Computed values

Crystal  Space group  System  Method  Remark  Result
hydrogenated amorphous silicon carbonitride (SiCN:H) with 39% H (modelled as Si36N22C28H54)  -  reaction Si-CH3 + NH3 → Si-NH2 + CH4 of one molecule with one Si-CH3 bond, mean over 3 typical bonds  rev-vdW-DF2 on r²SCAN+rVV10 geometries  the same calculation in r2SCAN+rVV10 missed its lab check on reaction energies; the glass is a bond-switching model  final-state energy relative to the free reactant molecule and pristine glass (by-product in the gas phase, negative if exoergic) -0.70 eV
XeF2 on fluorinated m-HfO2(001) (7.6 bridging F/nm²)  -  coverage 0.95 per nm², reacted: split into Xe (unbound) and 2 × F (on Hf), 2 Xe-F bonds opened  rev-vdW-DF2//r²SCAN+rVV10  not checked against measurements; one of several forms of this termination; the surface is metastable, as it has a lower form; other products may be lower  adsorption energy with surface reaction, referenced to the gas-phase molecule (exothermic negative) -0.91 eV
Cu  Fm-3m  free-standing 3.04 nm thick (100) film, 17 atomic layers  r²SCAN  this method missed its lab check on elements' work functions  work function Φ 4.50 eV
rupture of the Si–O bond of Si(OSiH3)2F-OSiH3 (a molecular model of SiO2) on water attack assisted by 1,2-diaminoethane in aqueous medium  -  1 M etchant, 3 more waters treated explicitly, associative channel  LC-ωPBE-D3(BJ)/SMD//B3LYP-D4  this method missed its lab check; the change with temperature is unreliable  log10 of the pseudo-first-order Eyring rate constant per bond in s⁻¹ at 80 °C and 1 mol/L etchant 5.0
amorphous InGaZnO4 (a-InGaZnO4)  -  Zn atom (with a share of the trapped electrons; neighbours O at 1.96, 1.97 and 1.97 Å; nearest metal In at 2.73 Å; 2.45 Å from the defect) at interstitial H (charge -1; as a hydroxyl; nearest metals Zn at 2.4 Å, Zn at 2.6 Å, In at 2.8 Å, In at 2.8 Å and In at 2.9 Å)  LAK on r²SCAN geometries  such values missed their lab check; a learned potential made the glass; it may ionize in a larger cell; metals trap two of the electrons, and in HSE06 such forms are almost never as stable as charge +1  C_Q(⁶⁷Zn) -13.1 MHz; quadrupolar asymmetry 0.50
free-standing (111) slab of polar orthorhombic (Pca21) ZrO2 with 8 cation layers  -  c-axis polarization, 4 H2O added to each side of the slab, in-plane cell area 46 Å²  r²SCAN+rVV10  not checked against measurements; some molecules are loosely bound and turn easily; sensitive to the arrangement of H; the k-mesh can miss a band edge  depth of the bulk conduction band minimum below the vacuum level of the positive polar face 0.24 eV; electron affinity χ of the negatively poled surface, referenced to the bulk conduction band minimum 4.46 eV
near-interface O vacancy in Al2O3/Al0.25Ga0.75N(0001)  -  Ga-face (0001) Al0.25Ga0.75N against a-Al2O3, interface 1, 0.8 Å into the amorphous side, local environment 2 Al + 1 Ga  TASK  one site in one model; a metastable level in HSE06; a nearby site is lower; a lower state of another sort isn't counted; a lower structure may be missing; the same calculation in HSE06 missed its lab check  ε(+2/+1) − E_VBM, Al0.25Ga0.75N 1.93 eV
In/Gd co-substituted wurtzite AlN with cation-site fractions of 16.7% In and 16.7% Gd  -  relaxed lattice parameters and positions (zero stress), one Al32In8Gd8N48 SQS, no configurational averaging  PBEsol  the same calculation in HSE06 missed its lab check; 4f levels left out  calculated band gap (counting any defect levels) 2.1 eV
freestanding (111)-oriented monoclinic Hf0.5Zr0.5O2 (P21/c) thin film with a thickness of 5 cation layers  -  alternating Hf/Zr planes, (2×1) surface cell, no adsorbates  r²SCAN on r²SCAN+rVV10 geometries  not checked against measurements  specific surface energy (mean of both faces) 1.4 J/m^2; energy with respect to the bulk monoclinic (P21/c) phase 431.2 meV per cation; absolute vacuum-level difference between the two surfaces 0.01 eV
Si(100)-(2×1) with Cl-saturated dimers (1 Cl on each dimer Si)  -  recoil ejection of Cl from the surface, kick 50° from the outward normal at a random open azimuth to the Cl atom, which has 1 Cl-Si bond to the surface and is outermost, 1.18 nm² cell at 0 K  PBEsol on r²SCAN geometries  the same calculation in r2SCAN missed its lab check on differences between elements' cohesive energies  unrelaxed binding energy of Cl (cost of removal as a neutral atom, all atoms fixed) 4.33 eV
amorphous Al2O3 with 7.2 OH per nm²  -  reaction Mo(CO)6 → Mo(CO)5* + CO at a full inhibitor layer of butyl(dimethylamino)dimethylsilane (bound by SiMe2(nBu)(NMe2) + H* → SiC6H15* + C2H7N; 2.7 per nm²), 1.11 nm² cell, gas at 10 Pa  transition-state theory on r²SCAN+rVV10  not checked against measurements; from a constrained structure, not a true saddle; one patch of a glass that a learned potential made; the final products' energy is unknown; the slab has a lower form; with estimated vibrations  log₁₀ of the net reaction rate per surface site (s⁻¹) at 150 °C, side reactions ignored -64.2; log₁₀ of the net reaction rate per surface site (s⁻¹) at 250 °C, side reactions ignored -52.0; log₁₀ of the net reaction rate per surface site (s⁻¹) at 350 °C, side reactions ignored -43.7
isolated neutral Al–Ge atom pair  -  energetically lowest electronic state obtained  scalar-relativistic r²SCAN  -  E(HOMO) at a distance of 0.5 Å -4.04 eV; E(HOMO) at a distance of 0.6 Å -6.95 eV; E(HOMO) at a distance of 0.7 Å -7.02 eV; E(HOMO) at a distance of 0.8 Å -7.09 eV; E(HOMO) at a distance of 0.9 Å -6.71 eV; E(HOMO) at a distance of 1 Å -6.43 eV
single Cu atom on freestanding 1T-HfSe2 monolayer with two Se vacancies at nearest sites on opposite faces  -  -  RPBE on r²SCAN+rVV10 geometries  the same calculation in r2SCAN+rVV10 missed its lab check; the empty opening is metastable  maximum binding energy over all sites, relative to the free atom (positive = bound) 2.93 eV; transition-state energy for penetration relative to the free atom -2.27 eV; energy relative to an adatom on the pristine sheet at its deepest site -0.94 eV; saddle-point energy for permeation through the sheet, relative to an adatom on the pristine sheet -0.28 eV
Zr3Al4C6  R-3m, no. 166  geometry optimized at the r²SCAN level  r²SCAN + Boltzmann transport with a constant mean free path  not checked against measurements  three-axis-averaged transverse orbital Δρ/ρ(0) at Bℓ = 100 T nm (ℓ the mean free path) 2.9 %; three-axis-averaged transverse orbital Δρ/ρ(0) at Bℓ = 1000 T nm (ℓ the mean free path) 91 %; orbital Δρ/ρ (B ∥ I, three-axis average, Bℓ = 100 T nm) 1.5 %; orbital Δρ/ρ (B ∥ I, three-axis average, Bℓ = 1000 T nm) 32 %
β-Si3N4(0001) with 6.0 NH2 and 6.0 NH per nm²  -  reaction N-H* + SiH2(NEt2)2 → N-SiH(NEt2)2* + H2 (first ligand exchange), 1.50 nm² cell  RPBE//r²SCAN+rVV10  r2SCAN+rVV10 missed its lab check on barriers  transition-state energy above the adsorbed reactants 1.74 eV; ΔE‡ relative to separated reactants 2.30 eV; reverse barrier height measured from the adsorbed product state 1.78 eV; largest energy rise from any state to any later state along the reaction coordinate, including product desorption 2.30 eV
substitution of C3H3N2⁻ for H2O in aqueous [Fe(H2O)6]³⁺ to form [Fe(C3H4N2)(OH)(H2O)4]²⁺  -  ligand, in any protonation state: pyrazole  r²SCAN-D4/SMD//B3LYP-D4 with no outer waters  the same calculation in ωB97M-V/SMD missed its lab check; the method's mean absolute error on like measurements is 8.8 log units  binding constant expressed as log10 K at 25 °C 31.5
gas-phase dissociative electron attachment e⁻ + GeCl3(OiPr) → GeCl3 + OiPr⁻  -  -  B2GP-PLYP-D3(BJ)//ωB97X-D3(BJ)  not checked against measurements  thermodynamic threshold (T = 0 K) 2.05 eV
a-In–Ga–Zn–O with cation ratio In:Ga:Zn = 1:4:1  -  O atom (neighbours Ga at 1.82 Å (which has 4 O), Ga at 1.85 Å (3 O), Zn at 1.89 Å (4 O); 2.93 Å from the defect) at an O vacancy (charge +1; the missing O was bonded to 1 In and 2 Ga; nearest metals Ga at 1.7 Å, Ga at 2.2 Å, In at 2.5 Å, Ga at 3.1 Å and Ga at 3.4 Å)  LAK on r²SCAN geometries  not checked against measurements; a learned potential made the glass; this form is never the stable one in HSE06  ¹⁷O Fermi contact term -50.6 MHz; oxygen-17 principal hyperfine parameter A of smallest magnitude -38.3 MHz; principal value of A(¹⁷O) with the second-largest magnitude -38.7 MHz; principal value of A(¹⁷O) with the largest magnitude -74.8 MHz
dissociation step *Ti(NH2)Cl → *TiCl + *NH2 on the (100) facet of TiN terminated by both N and Ti  -  -  r²SCAN+rVV10//rev-vdW-DF2  the same calculation in rev-vdW-DF2 missed its lab check  forward activation barrier from the adsorbed reactant 1.97 eV
Al(110) slab, initially bare, with H surface coverage of 2.2 atoms per square nanometre  -  reaction H(g) → H(surface), simulation cell with a 0.90 nm² cross-section parallel to the surface  RPBE//r²SCAN+rVV10  r2SCAN+rVV10 missed its lab check  integral reaction energy at this coverage, averaged from zero coverage -2.14 eV
monoclinic (P21/c) Hf0.5Zr0.5O2 with Ti on 18.8% of the cation sites  -  stress-free, one quasi-random Hf13Zr13Ti6O64 cell  LDA  not checked against measurements  smallest pseudocubic lattice constant 5.009 Å; bpc (apc ≤ bpc ≤ cpc) 5.106 Å; longest pseudocubic axis 5.192 Å
bare W(100) slab  -  one impact of a neutral 25 eV He atom, normal incidence, impact parameters 0.77 Å to top-layer W and 1.23 Å to W at depth 1.5 Å, slab at 0 K, depth measured from the topmost host atom, positive inward  r²SCAN molecular dynamics  one trajectory, not a mean  distance of the incident particle from the nearest target atom 0.4 fs into the simulation 3.51 Å; distance of the incident particle from the nearest target atom 2.2 fs into the simulation 2.88 Å; distance of the incident particle from the nearest target atom 4.1 fs into the simulation 2.26 Å; distance of the incident particle from the nearest target atom 6 fs into the simulation 1.66 Å; distance of the incident particle from the nearest target atom 8.1 fs into the simulation 1.16 Å; distance of the incident particle from the nearest target atom 10.4 fs into the simulation 1.33 Å
free sheet of graphene  -  one impact of a neutral 35 eV Ar atom, incident along the normal, on a line that passes 1.10 Å from C at the top and 1.11 Å from C at the top, slab at 0 K  r²SCAN molecular dynamics  one trajectory, not a mean  kinetic energy of the atoms remaining in or on the target in the last MD frame (182 fs) 14.26 eV; potential energy change at the end of the simulation (182 fs) 15.65 eV; time-integrated power lost through damping to the surrounding solid at the end of the 182 fs trajectory 3.59 eV
SiH3(NEt2) adsorbed on bare Mo(110)  -  intact molecule, surface coverage 0.89 nm^-2  r²SCAN+rVV10  this method missed its lab check; at best metastable, as a reacted form is lower in r2SCAN+rVV10  binding energy to the surface (negative if bound) -3.41 eV
a-In–Ga–Zn–O with cation ratio In:Ga:Zn = 5:1:3  -  H atom (neighbours In at 1.83 Å (which has 5 O), Zn at 1.87 Å (4 O), In at 2.27 Å (5 O); nearest O at 2.34 and 2.41 Å) at interstitial H (charge -1; as H on metal; nearest metals In at 1.8 Å, Zn at 1.9 Å, In at 2.3 Å, Ga at 2.5 Å and Zn at 3.4 Å)  r²SCAN  such values missed their lab check, which had only other elements; a learned potential made the glass; usually not the lowest form at this charge  ²H quadrupole coupling constant C_Q 0.032 MHz; quadrupolar asymmetry 0.57
gas-phase reaction BCl3 → BCl2 + Cl  -  -  ωB97M(2)//PBE0-D3(BJ)  not checked against measurements  bond dissociation enthalpy (BDE) at 298 K 497.6 kJ mol⁻¹
reaction of the F⁻ anion with GeH2(OH)–SiH3 (model compound for SiGe) that cleaves the Ge–Si linkage in water  -  1 M etchant, 3 more waters treated explicitly, associative channel  ωB97M-V/SMD//B3LYP-D4  this method missed its lab check; the change with temperature is unreliable; ωB97M-V's barriers for Ge and SiGe are far above those from measured etch rates  ΔG‡ at 80 °C (maximum rise in G from the reactants or any prior minimum) 147.4 kJ mol⁻¹; log10 of the pseudo-first-order Eyring rate constant per bond in s⁻¹ at 80 °C and 1 mol/L etchant -8.9
Si–O bond cleavage in Si(OH)3-OSiH3 (a cluster model of SiO2) by H2O2 in aqueous solution with the reagent's O–O bond left intact  -  1 M etchant, 3 more waters treated explicitly, associative channel  ωB97M-V/SMD//B3LYP-D4  this method missed its lab check  relative electronic energy of the pre-reactive complex (separated reactants set to zero) -44.5 kJ mol⁻¹; Eel(TS1) − Eel(separated reactants) for Si–O bond formation with H transfer 7.0 kJ mol⁻¹; electronic energy of the adduct intermediate relative to the separated reactants 7.2 kJ mol⁻¹; electronic energy ΔEel of the second TS (H transfer with rupture of the Si–O bond) referenced to the infinitely separated reactants 31.0 kJ mol⁻¹; E_elec(PC) rel. to isolated reactants -17.7 kJ mol⁻¹
YAG (Y3Al5O12)  Ia-3d  Ru on Al's site, on the 16a site with 6 O neighbours at a mean 1.92 Å  r²SCAN with HSE06 band edges  -  upper limit of the stable charge-state range 2 e; lowest charge state that is stable -1 e
hydroxylated hexagonal La2O3(0001), with 10.0 OH per nm²  -  reaction O-H* + SiMe3(NMe2) → O-SiMe3* + HNMe2 (SiMe3(NMe2) = (dimethylamino)trimethylsilane), 1.20 nm² cell  r²SCAN+rVV10  the slab has a lower form; the surface has many forms, and lower ones may exist  Bader charge of the reacting O atom at the transition state -1.48 e; Bader charge of the reacting H atom at the transition state 0.59 e; Bader charge of the reacting Si atom at the transition state 3.02 e; Bader charge of the reacting N atom at the transition state -1.30 e
Si0.5Ge0.5(100)-(2×1):H with one H per dimer atom  -  Cl atom (bonded to Ge of the surface) of reacted Cl2 (split into Cl (on Ge) and Cl (on Si)), areal coverage of 0.82 per square nanometer  r²SCAN on r²SCAN+rVV10 geometries  one random arrangement of the alloy; other products may be lower  ground-state partial charge on Cl from Bader analysis -0.55 e; final-state Bader charge of Cl, including the core-hole charge 0.09 e; ΔN_Bader of the adsorbate (core-hole state minus ground state, overestimates charge transfer) 0.34
the reaction NbCl5(g) + 13/4 SiH3N(CH3)2(g) → NbSi2(s) + 5/4 SiCl4(g) + 13/4 CH3NCH2(g) + 13/2 H2(g)  -  -  rev-vdW-DF2  this method missed its lab check, putting depositions too far uphill  reaction energy without zero-point or thermal corrections 2.38 eV; reaction free energy ΔG(T = 200 °C, pi = 1 bar for each gas) -2.10 eV; reaction free energy ΔG(T = 300 °C, pi = 1 bar for each gas) -2.87 eV; reaction free energy ΔG(T = 400 °C, pi = 1 bar for each gas) -3.66 eV